Relaxed structures from a DFT study of interstitial H near the interface of SiO2 on the polar faces of 4H-SiC (model 3)

They can include metastable forms and reference structures, such as a clean host or a free molecule. Learned potentials proposed many of the starting structures, and made any amorphous part.

A periodic cell (C91H9O62Si119, charge -1), relaxed in r2SCAN:
281
Lattice="11.0972 0 0 -0.4268 11.089 0 -0.2774 0.1456 26.3739" pbc="T T T"
C 4.123 4.503 0.597
C 3.272 7.49 0.578
C 0.036 0.058 0.735
C 8.03 0.794 0.66
C 5.028 1.531 0.687
C 1.958 2.189 0.739
C 10.129 3.018 0.716
C 7.134 3.77 0.666
C 1.154 5.226 0.732
C 6.312 6.714 0.747
C 5.507 9.65 0.665
C 9.297 5.972 0.779
C 0.332 8.178 0.779
C 8.509 8.989 0.808
C 2.414 10.415 0.828
Si 3.715 2.757 1.227
Si 9.77 1.269 1.266
Si 6.736 2.033 1.302
Si 0.725 3.503 1.327
Si 8.849 4.248 1.313
Si 5.85 4.988 1.298
Si 2.865 5.745 1.259
Si 8.029 7.209 1.334
Si 5.012 7.946 1.293
Si 4.188 10.89 1.273
Si -0.105 6.461 1.358
Si 2.028 8.663 1.366
Si 10.228 9.451 1.397
Si 7.173 10.189 1.361
Si 1.624 0.549 1.609
C 9.73 1.28 3.188
C 6.727 2.026 3.188
C 3.723 2.765 3.152
C 0.747 3.502 3.217
C 8.855 4.241 3.204
C 5.86 4.985 3.184
C 2.885 5.734 3.168
C -0.097 6.463 3.239
C 8.017 7.22 3.217
C 5.01 7.945 3.187
C 2.04 8.669 3.249
C 7.165 10.167 3.229
C 4.17 10.892 3.186
C 10.177 9.429 3.271
C 1.615 0.547 3.396
Si 6.302 0.302 3.843
Si 8.44 2.514 3.832
Si 5.438 3.26 3.815
Si 2.459 4.004 3.822
Si 7.577 5.479 3.833
Si 4.585 6.219 3.828
Si 6.725 8.435 3.844
Si 3.346 1.052 3.877
Si 0.312 1.796 3.899
Si 10.565 4.739 3.855
Si 1.61 6.947 3.867
Si 9.726 7.698 3.872
Si 3.744 9.172 3.856
Si 0.768 9.889 3.937
Si 8.88 10.657 3.866
C 6.304 0.298 5.733
C 8.439 2.516 5.727
C 5.445 3.26 5.711
C 2.466 4.002 5.723
C 10.573 4.74 5.745
C 7.579 5.478 5.725
C 4.59 6.219 5.722
C 6.725 8.43 5.735
C 3.743 9.177 5.747
C 3.335 1.048 5.758
C 0.323 1.789 5.774
C 1.611 6.952 5.756
C 9.721 7.695 5.758
C 0.764 9.902 5.805
C 8.871 10.65 5.754
Si 1.617 0.555 6.398
Si 9.715 1.288 6.383
Si 6.726 2.026 6.353
Si 3.746 2.775 6.369
Si 0.76 3.515 6.382
Si 8.864 4.247 6.36
Si 5.87 4.986 6.354
Si 2.889 5.724 6.374
Si -0.098 6.464 6.391
Si 8.011 7.201 6.372
Si 5.018 7.939 6.372
Si 2.044 8.671 6.408
Si 10.145 9.415 6.406
Si 7.16 10.152 6.372
Si 4.177 10.898 6.384
C 6.724 2.023 8.228
C 3.74 2.771 8.246
C 8.87 4.252 8.235
C 5.868 4.987 8.237
C 1.617 0.555 8.279
C 9.721 1.283 8.252
C 0.765 3.515 8.263
C 2.885 5.727 8.258
C -0.096 6.471 8.278
C 8.018 7.202 8.252
C 5.015 7.937 8.254
C 2.041 8.675 8.29
C 10.148 9.415 8.285
C 7.162 10.143 8.253
C 4.171 10.896 8.262
Si 11.002 0.053 8.913
Si 8.009 0.788 8.871
Si 5.014 1.54 8.889
Si 2.044 2.284 8.916
Si 10.147 3.013 8.878
Si 7.163 3.75 8.855
Si 4.154 4.49 8.888
Si 1.182 5.24 8.912
Si 9.293 5.973 8.91
Si 6.313 6.718 8.876
Si 3.314 7.441 8.925
Si 0.333 8.192 8.94
Si 8.447 8.915 8.924
Si 5.451 9.661 8.892
Si 2.466 10.404 8.918
C 8.004 0.781 10.732
C 10.148 3.008 10.744
C 7.164 3.753 10.716
C 6.318 6.726 10.747
C 5.007 1.541 10.774
C 2.046 2.291 10.816
C 4.141 4.492 10.768
C 1.174 5.246 10.802
C 9.3 5.971 10.808
C 3.308 7.438 10.831
C 0.341 8.199 10.846
C 8.46 8.906 10.828
C 5.45 9.657 10.771
C 2.467 10.405 10.807
C -0.519 11.142 10.793
Si 5.872 4.991 11.3
Si 1.612 0.558 11.428
Si 9.695 1.292 11.393
Si 6.736 2.03 11.352
Si 0.736 3.521 11.408
Si 8.868 4.222 11.393
Si 5.034 7.931 11.409
Si 7.165 10.151 11.396
Si 4.182 10.896 11.41
Si 3.76 2.785 11.475
Si 2.869 5.706 11.469
Si -0.094 6.474 11.47
Si 8.011 7.173 11.477
Si 2.049 8.694 11.486
Si 10.164 9.435 11.49
C 5.839 5.01 13.091
C 9.677 1.29 13.218
C 6.7 2.012 13.166
C 8.882 4.226 13.235
C 1.625 0.593 13.309
C 0.708 3.533 13.28
C 5.034 7.908 13.287
C 7.164 10.136 13.255
C 4.192 10.881 13.296
C 3.779 2.799 13.44
C 2.853 5.69 13.415
C -0.074 6.487 13.381
C 7.998 7.145 13.42
C 2.068 8.716 13.413
C 10.181 9.445 13.434
Si 6.326 0.332 13.817
Si 0.231 1.796 13.789
Si 4.622 6.155 13.843
Si 3.367 1.039 13.913
Si 5.631 3.352 13.927
Si 10.5 4.759 13.894
Si 7.488 5.282 13.934
Si 6.734 8.426 13.918
Si 8.856 10.697 13.898
Si 2.379 3.925 14.025
Si 1.632 6.993 14.026
Si 9.713 7.694 14.017
Si 3.822 9.16 13.963
Si 0.81 9.998 14.041
Si 8.254 2.595 14.102
C 6.971 3.926 15.163
O 6.515 0.478 15.445
O 0.081 1.888 15.411
O 3.419 0.867 15.544
O 10.238 4.864 15.535
O 4.768 5.953 15.455
H 9.736 7.692 15.501
O 8.657 10.873 15.534
O 6.637 8.506 15.556
O 4.075 9.109 15.604
O 2.04 3.652 15.668
O 1.723 7.161 15.675
O 1.015 10.242 15.695
Si 8.035 1.018 15.855
H 7.074 3.857 16.237
Si 0.997 2.653 16.488
Si 2.384 0.175 16.572
Si 5.394 8.813 16.55
Si 4.661 6.016 17.046
Si 10.504 4.881 17.116
Si 1.84 6.734 17.228
O 1.674 1.447 17.316
O 8.005 1.35 17.433
O -0.008 3.421 17.506
O 3.131 5.82 17.494
O 5.138 7.493 17.481
O 0.557 5.88 17.573
O 5.798 9.978 17.576
O 5.473 4.846 17.793
O 2.688 10.545 17.817
O 9.295 5.473 18.034
O 1.83 7.851 18.413
H 5.258 10.082 18.362
Si 7.632 1.7 18.923
O 7.018 3.192 19.067
Si 5.696 4.109 19.202
Si 9.615 6.263 19.438
O 10.496 7.646 19.434
Si 2.56 10.54 19.424
O 4.433 3.181 19.623
O 6.572 0.684 19.657
Si 0.908 8.197 19.71
O 9.012 1.638 19.781
O 3.869 9.659 19.886
O 1.168 9.806 19.87
O 8.168 6.67 20.02
O 3.04 0.938 20.081
O 5.94 5.234 20.342
O 10.414 5.17 20.353
O 5.876 7.883 20.515
Si 3.837 2.184 20.757
Si 6.757 6.553 20.783
Si 4.781 8.954 21.035
O 1.35 7.585 21.162
Si 6.301 0.618 21.268
Si 9.063 1.702 21.383
O 5.04 1.55 21.64
O 5.594 10.178 21.736
O 2.925 3.044 21.774
Si 10.361 4.506 21.82
O 9.435 3.188 21.857
O 10.13 0.659 21.995
O 7.612 1.248 21.976
O 3.789 8.169 22.027
O 2.832 5.703 22.098
Si 2.469 7.275 22.289
O 0.706 4.176 22.444
O 7.092 6.385 22.367
Si 2.308 4.264 22.628
O 9.641 5.579 22.77
O 8.738 9.64 23.248
Si 8.248 6.002 23.42
Si 9.5 11.062 23.435
O 2.018 7.596 23.851
O -0.128 11.022 24.107
O 2.707 4.199 24.213
O 8.655 7.283 24.301
Si 8.053 8.747 24.413
O 9.028 0.837 24.455
O 7.773 4.91 24.485
O 6.446 8.626 24.508
O 5.282 4.142 24.6
O 7.138 2.434 24.655
O 3.958 9.119 24.675
O 5.958 11.11 24.657
O 4.084 6.415 24.75
Si 3.168 7.737 25.045
Si 3.921 4.833 25.108
Si 7.592 0.997 25.183
Si 6.76 3.882 25.19
Si 5.382 9.682 25.185
Si 0.821 0.395 25.556
O 1.363 1.97 25.691
O 8.537 9.444 25.78
O 1.745 10.551 25.775
H 4.758 1.66 25.962
H 9.884 3.187 25.992
H 0.825 5.366 26.007
H 6.053 6.858 26.026
H 9.055 6.132 26.064
H 0.054 8.336 26.055

A periodic cell (C91H9O62Si119, charge +1), relaxed in r2SCAN:
281
Lattice="11.0972 0 0 -0.4268 11.089 0 -0.2774 0.1456 26.3739" pbc="T T T"
C 4.12 4.498 0.595
C 3.268 7.487 0.581
C 0.032 0.054 0.733
C 8.026 0.788 0.652
C 5.024 1.526 0.686
C 1.955 2.186 0.74
C 10.125 3.014 0.716
C 7.132 3.764 0.663
C 1.15 5.223 0.733
C 6.308 6.71 0.746
C 5.504 9.645 0.66
C 9.294 5.968 0.782
C 0.328 8.174 0.78
C 8.506 8.986 0.808
C 2.409 10.411 0.827
Si 3.711 2.753 1.226
Si 9.768 1.266 1.263
Si 6.732 2.028 1.299
Si 0.721 3.499 1.325
Si 8.846 4.244 1.312
Si 5.847 4.983 1.295
Si 2.86 5.74 1.258
Si 8.025 7.205 1.333
Si 5.008 7.941 1.292
Si 4.182 10.886 1.271
Si -0.109 6.457 1.36
Si 2.022 8.66 1.367
Si 10.226 9.447 1.397
Si 7.169 10.184 1.359
Si 1.62 0.546 1.609
C 9.725 1.277 3.188
C 6.724 2.022 3.187
C 3.719 2.762 3.154
C 0.743 3.499 3.219
C 8.851 4.237 3.205
C 5.856 4.981 3.183
C 2.881 5.731 3.168
C -0.101 6.46 3.242
C 8.013 7.218 3.218
C 5.006 7.942 3.187
C 7.161 10.164 3.229
C 4.165 10.888 3.186
C 2.035 8.667 3.252
C 10.173 9.427 3.273
C 1.61 0.544 3.399
Si 6.297 0.299 3.839
Si 8.436 2.51 3.828
Si 5.434 3.257 3.81
Si 2.455 4.002 3.82
Si 7.574 5.476 3.829
Si 4.58 6.216 3.823
Si 6.72 8.433 3.84
Si 3.341 1.049 3.876
Si 0.307 1.794 3.896
Si 10.562 4.737 3.852
Si 1.607 6.944 3.864
Si 9.723 7.697 3.871
Si 3.739 9.169 3.852
Si 0.764 9.887 3.937
Si 8.876 10.654 3.863
C 6.299 0.295 5.734
C 8.435 2.513 5.728
C 5.441 3.257 5.712
C 2.46 4.001 5.726
C 10.57 4.74 5.748
C 7.576 5.477 5.726
C 4.585 6.218 5.722
C 6.72 8.429 5.735
C 3.738 9.174 5.749
C 3.328 1.046 5.763
C 0.319 1.788 5.778
C 1.609 6.951 5.758
C 9.717 7.696 5.763
C 0.759 9.902 5.811
C 8.867 10.648 5.757
Si 6.722 2.024 6.344
Si 5.864 4.985 6.344
Si 1.609 0.554 6.398
Si 9.711 1.286 6.377
Si 3.74 2.775 6.362
Si 0.756 3.515 6.379
Si 8.862 4.245 6.352
Si 2.886 5.722 6.37
Si -0.097 6.465 6.384
Si 8.006 7.201 6.363
Si 5.013 7.937 6.366
Si 2.04 8.67 6.404
Si 10.142 9.416 6.406
Si 7.155 10.15 6.364
Si 4.17 10.895 6.377
C 6.72 2.021 8.229
C 3.733 2.774 8.248
C 8.87 4.25 8.237
C 5.862 4.987 8.235
C 8.012 7.204 8.25
C 1.605 0.555 8.294
C 9.716 1.282 8.255
C 0.761 3.515 8.271
C 2.883 5.725 8.265
C -0.091 6.476 8.278
C 5.01 7.934 8.258
C 2.036 8.675 8.296
C 10.144 9.42 8.299
C 7.156 10.142 8.255
C 4.162 10.893 8.262
Si 7.155 3.755 8.834
Si 10.989 0.059 8.925
Si 8.008 0.785 8.857
Si 5.003 1.538 8.868
Si 2.04 2.284 8.915
Si 10.146 3.006 8.872
Si 4.152 4.491 8.886
Si 1.181 5.241 8.911
Si 9.298 5.982 8.881
Si 6.307 6.714 8.869
Si 3.307 7.439 8.922
Si 0.33 8.197 8.941
Si 8.442 8.916 8.916
Si 5.444 9.658 8.881
Si 2.457 10.403 8.913
C 8.002 0.775 10.732
C 7.16 3.759 10.702
C -0.115 0.067 10.84
C 4.993 1.537 10.756
C 2.044 2.29 10.827
C 10.148 2.997 10.755
C 4.145 4.492 10.785
C 1.176 5.245 10.817
C 9.314 5.988 10.773
C 6.315 6.719 10.754
C 3.3 7.436 10.84
C 8.454 8.907 10.834
C 5.442 9.653 10.77
C 2.453 10.407 10.812
C 0.336 8.212 10.866
Si 6.721 2.026 11.281
Si 8.879 4.251 11.312
Si 5.873 4.988 11.311
Si 1.605 0.561 11.437
Si 9.666 1.297 11.42
Si 0.74 3.518 11.412
Si 8.019 7.165 11.444
Si 5.024 7.925 11.398
Si 7.155 10.143 11.378
Si 4.168 10.893 11.386
Si 3.759 2.782 11.465
Si 2.873 5.705 11.479
Si -0.087 6.482 11.464
Si 2.048 8.699 11.493
Si 10.149 9.439 11.508
C 6.716 2.006 13.097
C 8.906 4.264 13.139
C 5.856 4.995 13.132
C 1.606 0.593 13.324
C 0.711 3.524 13.298
C 5.031 7.897 13.285
C 7.143 10.125 13.256
C 4.187 10.89 13.275
C 9.614 1.307 13.352
C -0.062 6.495 13.389
C 8.02 7.124 13.39
C 2.079 8.726 13.44
C 3.791 2.788 13.456
C 2.869 5.684 13.454
C 10.155 9.465 13.477
Si 6.319 0.34 13.752
Si 0.241 1.8 13.841
Si 3.358 1.031 13.918
Si 8.286 2.662 13.859
Si 5.644 3.308 13.893
Si 10.517 4.767 13.885
Si 7.536 5.273 13.888
Si 4.638 6.152 13.871
Si 6.74 8.38 13.857
Si 2.388 3.92 14.05
Si 1.648 6.999 14.046
Si 9.718 7.691 14.025
Si 3.846 9.174 13.969
Si 8.786 10.667 13.98
Si 0.803 9.998 14.065
C 7.163 3.733 15.116
O 6.428 0.53 15.385
O 3.421 0.846 15.546
O 0.092 1.855 15.458
O 10.229 4.836 15.522
O 4.893 5.983 15.49
H 9.714 7.666 15.51
O 6.708 8.383 15.501
O 4.2 9.17 15.621
O 8.467 10.671 15.633
O 2.045 3.637 15.691
O 1.764 7.185 15.693
O 1.003 10.242 15.719
H 7.171 3.74 16.201
Si 7.118 11.102 16.41
Si 1.009 2.639 16.524
Si 5.519 8.791 16.514
Si 2.389 0.166 16.586
Si 10.525 4.872 17.104
Si 4.737 6.075 17.08
Si 1.873 6.737 17.241
O 1.701 1.439 17.349
O 7.93 1.224 17.413
O 6.256 10.028 17.356
O -0.019 3.405 17.518
O 0.615 5.832 17.544
O 3.208 5.879 17.505
O 5.224 7.57 17.531
O 5.558 4.896 17.818
O 2.721 10.519 17.806
O 9.32 5.479 18.014
O 1.835 7.831 18.44
Si 7.72 1.725 18.889
H 5.988 10.875 18.959
O 6.992 3.12 19.077
Si 5.695 4.108 19.213
Si 9.616 6.257 19.432
O 10.487 7.643 19.413
Si 2.567 10.517 19.413
O 6.631 0.534 19.583
O 4.425 3.168 19.569
O 9.06 1.602 19.744
Si 0.897 8.185 19.726
O 3.901 9.679 19.894
O 1.177 9.794 19.863
O 3.023 0.933 20.038
O 8.153 6.647 19.989
O 10.414 5.165 20.344
O 5.97 5.171 20.388
O 5.851 7.823 20.503
Si 3.809 2.18 20.707
Si 6.77 6.519 20.802
Si 4.756 8.888 21.029
O 1.309 7.579 21.181
Si 6.282 0.534 21.322
Si 9.102 1.687 21.367
O 5.048 1.505 21.527
O 5.627 10.099 21.728
O 2.958 3.039 21.758
O 9.428 3.18 21.807
Si 10.372 4.496 21.812
O 7.603 1.245 21.852
O 10.121 0.621 21.982
O 3.751 8.144 22.016
O 2.796 5.691 22.09
Si 2.427 7.257 22.31
O 0.711 4.114 22.414
O 7.123 6.382 22.373
Si 2.309 4.243 22.629
O 9.661 5.559 22.772
O 8.733 9.621 23.243
Si 8.272 5.986 23.438
Si 9.496 11.038 23.444
O 1.994 7.593 23.863
O -0.134 11.026 24.106
O 2.714 4.173 24.204
O 8.67 7.27 24.311
O 8.996 0.841 24.408
Si 8.051 8.73 24.419
O 7.795 4.876 24.476
O 6.444 8.607 24.501
O 7.103 2.416 24.64
O 5.288 4.159 24.589
O 5.954 11.089 24.631
O 4.058 6.407 24.738
O 3.955 9.104 24.663
Si 3.919 4.826 25.108
Si 3.156 7.733 25.055
Si 7.576 0.987 25.18
Si 6.757 3.872 25.189
Si 5.379 9.664 25.184
Si 0.821 0.393 25.56
O 1.363 1.966 25.69
O 8.527 9.447 25.777
O 1.742 10.544 25.773
H 4.751 1.656 25.961
H 9.882 3.186 25.991
H 0.817 5.364 26.008
H 6.048 6.853 26.025
H 9.057 6.126 26.068
H 0.051 8.33 26.056

A periodic cell (C91H9O62Si119, net moment 1 μB), relaxed in r2SCAN:
281
Lattice="11.0972 0 0 -0.4268 11.089 0 -0.2774 0.1456 26.3739" pbc="T T T"
C 4.126 4.501 0.598
C 3.274 7.487 0.58
C 0.038 0.055 0.735
C 8.033 0.79 0.659
C 5.031 1.528 0.687
C 1.961 2.186 0.74
C 10.131 3.014 0.718
C 7.137 3.767 0.667
C 1.157 5.223 0.734
C 6.314 6.711 0.749
C 5.51 9.647 0.666
C 9.299 5.968 0.782
C 0.334 8.174 0.78
C 8.511 8.986 0.809
C 2.415 10.412 0.828
Si 3.718 2.755 1.224
Si 9.773 1.265 1.263
Si 6.739 2.029 1.299
Si 0.728 3.499 1.325
Si 8.851 4.244 1.312
Si 5.853 4.984 1.296
Si 2.867 5.742 1.258
Si 8.031 7.206 1.332
Si 5.014 7.943 1.291
Si 4.19 10.886 1.27
Si -0.103 6.457 1.357
Si 2.029 8.659 1.364
Si 10.23 9.448 1.395
Si 7.175 10.186 1.36
Si 1.626 0.546 1.607
C 9.731 1.276 3.189
C 6.729 2.022 3.189
C 3.725 2.761 3.154
C 0.749 3.498 3.219
C 8.857 4.237 3.206
C 5.862 4.981 3.186
C 2.887 5.731 3.17
C -0.095 6.458 3.241
C 8.018 7.216 3.219
C 5.012 7.941 3.189
C 7.167 10.163 3.232
C 4.172 10.887 3.187
C 2.042 8.665 3.252
C 10.179 9.425 3.273
C 1.617 0.543 3.398
Si 6.304 0.298 3.84
Si 8.442 2.509 3.829
Si 5.44 3.256 3.811
Si 2.461 4 3.819
Si 7.579 5.475 3.83
Si 4.586 6.215 3.825
Si 6.727 8.431 3.841
Si 3.348 1.047 3.873
Si 0.314 1.792 3.896
Si 10.567 4.735 3.852
Si 1.611 6.943 3.864
Si 9.728 7.694 3.869
Si 3.746 9.168 3.853
Si 0.77 9.885 3.934
Si 8.882 10.652 3.864
C 6.306 0.293 5.735
C 8.44 2.511 5.729
C 5.447 3.255 5.713
C 2.467 3.997 5.725
C 10.574 4.736 5.747
C 7.581 5.474 5.728
C 4.591 6.215 5.724
C 6.727 8.424 5.738
C 3.745 9.171 5.75
C 3.337 1.043 5.759
C 0.325 1.784 5.776
C 1.611 6.947 5.759
C 9.722 7.69 5.76
C 0.765 9.897 5.807
C 8.873 10.645 5.756
Si 6.728 2.022 6.347
Si 5.87 4.982 6.348
Si 1.619 0.55 6.392
Si 9.717 1.283 6.379
Si 3.747 2.77 6.363
Si 0.762 3.511 6.378
Si 8.866 4.242 6.354
Si 2.89 5.719 6.37
Si -0.097 6.459 6.388
Si 8.013 7.195 6.368
Si 5.019 7.934 6.368
Si 2.045 8.666 6.404
Si 10.147 9.409 6.401
Si 7.162 10.146 6.367
Si 4.178 10.893 6.379
C 6.725 2.018 8.23
C 3.741 2.767 8.247
C 8.871 4.246 8.238
C 5.869 4.982 8.239
C 1.619 0.549 8.28
C 9.723 1.278 8.255
C 0.766 3.51 8.266
C 2.886 5.722 8.26
C -0.096 6.465 8.283
C 8.02 7.195 8.257
C 5.016 7.932 8.257
C 2.041 8.669 8.293
C 10.149 9.408 8.287
C 7.163 10.136 8.255
C 4.172 10.89 8.263
Si 7.162 3.747 8.845
Si 8.009 0.78 8.861
Si 5.014 1.534 8.88
Si 2.045 2.278 8.909
Si 10.148 3.01 8.871
Si 4.154 4.485 8.882
Si 1.184 5.236 8.909
Si 9.294 5.966 8.908
Si 6.313 6.713 8.873
Si 3.315 7.435 8.922
Si 0.334 8.185 8.937
Si 8.448 8.909 8.921
Si 5.452 9.655 8.888
Si 2.468 10.397 8.912
Si -0.518 11.133 8.902
C 8.006 0.772 10.731
C 10.147 3.004 10.748
C 7.161 3.751 10.714
C 5.007 1.534 10.772
C 2.047 2.284 10.818
C 4.141 4.487 10.772
C 1.176 5.241 10.806
C 9.3 5.961 10.82
C 6.318 6.721 10.751
C 3.309 7.431 10.834
C 8.46 8.898 10.838
C 5.452 9.651 10.775
C 2.47 10.398 10.808
C -0.512 11.129 10.791
C 0.34 8.191 10.853
Si 9.707 1.274 11.349
Si 6.733 2.027 11.325
Si 5.868 4.989 11.292
Si 1.619 0.549 11.421
Si 0.741 3.518 11.403
Si 8.861 4.215 11.385
Si 5.032 7.926 11.409
Si 7.164 10.142 11.394
Si 4.184 10.889 11.404
Si 3.761 2.779 11.463
Si 2.87 5.702 11.47
Si -0.091 6.467 11.472
Si 8.009 7.165 11.475
Si 2.05 8.687 11.484
Si 10.164 9.424 11.491
C 5.834 5.009 13.093
C 9.708 1.253 13.189
C 6.732 2.019 13.154
C 1.63 0.582 13.307
C 0.71 3.526 13.28
C 8.861 4.191 13.264
C 5.033 7.904 13.291
C 7.163 10.132 13.266
C 4.197 10.881 13.295
C 3.791 2.789 13.444
C 2.854 5.685 13.427
C -0.08 6.473 13.388
C 7.997 7.128 13.435
C 2.068 8.71 13.414
C 10.179 9.435 13.448
Si 6.324 0.333 13.815
Si 0.266 1.787 13.79
Si 3.37 1.028 13.92
Si 8.409 2.45 13.911
Si 5.622 3.341 13.888
Si 10.504 4.749 13.916
Si 7.481 5.286 13.918
Si 4.616 6.159 13.856
Si 6.727 8.417 13.928
Si 8.852 10.671 13.911
Si 2.384 3.923 14.034
Si 1.631 6.989 14.035
Si 9.716 7.681 14.031
Si 3.822 9.158 13.965
Si 0.814 9.987 14.049
C 6.785 4.08 15.249
O 6.518 0.565 15.434
O 0.067 1.89 15.403
O 3.417 0.858 15.546
O 10.216 4.855 15.545
O 4.8 5.953 15.469
H 9.736 7.683 15.515
O 8.64 10.949 15.531
O 6.636 8.512 15.563
O 4.079 9.125 15.602
O 2.035 3.64 15.668
O 1.715 7.172 15.678
O 1.011 10.239 15.696
Si 8.023 1.093 15.858
H 6.912 3.966 16.317
Si 0.986 2.647 16.493
Si 2.382 0.167 16.58
Si 5.392 8.832 16.559
Si 10.494 4.878 17.131
Si 4.654 6.04 17.067
Si 1.828 6.742 17.235
O 1.661 1.437 17.31
O 8.005 1.476 17.41
O -0.021 3.413 17.505
O 3.122 5.827 17.48
O 5.12 7.522 17.491
O 5.818 10.016 17.549
O 0.555 5.871 17.564
O 5.471 4.882 17.825
O 2.687 10.54 17.819
O 9.287 5.476 18.037
H 5.304 10.156 18.347
O 1.817 7.853 18.416
Si 7.637 1.75 18.931
O 7.013 3.233 19.093
Si 5.681 4.135 19.237
O 10.488 7.645 19.435
Si 2.556 10.542 19.431
Si 9.604 6.263 19.45
O 6.582 0.708 19.631
O 4.417 3.194 19.617
Si 0.898 8.199 19.721
O 9.022 1.661 19.77
O 3.869 9.667 19.881
O 1.163 9.809 19.87
O 8.153 6.661 20.022
O 3.033 0.947 20.071
O 10.411 5.166 20.349
O 5.913 5.251 20.38
O 5.875 7.895 20.514
Si 3.827 2.192 20.754
Si 6.749 6.566 20.805
Si 4.779 8.964 21.034
Si 6.304 0.631 21.249
O 1.347 7.586 21.166
Si 9.073 1.707 21.379
O 5.042 1.56 21.618
O 5.6 10.193 21.717
O 2.92 3.048 21.774
Si 10.363 4.511 21.824
O 9.447 3.188 21.861
O 10.127 0.649 21.984
O 7.614 1.261 21.955
O 3.784 8.182 22.024
O 2.839 5.709 22.096
Si 2.471 7.279 22.292
O 0.709 4.191 22.447
O 7.093 6.41 22.384
Si 2.311 4.272 22.63
O 9.636 5.588 22.761
O 8.744 9.634 23.247
Si 8.251 6.009 23.43
Si 9.502 11.058 23.43
O 2.02 7.597 23.853
O -0.126 11.026 24.102
O 2.71 4.202 24.214
O 8.665 7.282 24.318
O 9.027 0.835 24.445
Si 8.058 8.747 24.417
O 7.779 4.907 24.485
O 6.451 8.624 24.509
O 5.285 4.142 24.6
O 7.14 2.432 24.654
O 3.96 9.117 24.676
O 5.958 11.108 24.656
O 4.088 6.416 24.752
Si 3.171 7.737 25.046
Si 3.926 4.833 25.107
Si 7.594 0.994 25.18
Si 6.763 3.88 25.188
Si 5.386 9.679 25.185
Si 0.824 0.394 25.553
O 1.367 1.967 25.692
O 8.538 9.449 25.783
O 1.746 10.547 25.776
H 4.761 1.656 25.962
H 9.886 3.184 25.993
H 0.827 5.363 26.009
H 6.055 6.856 26.027
H 9.058 6.128 26.067
H 0.056 8.331 26.056
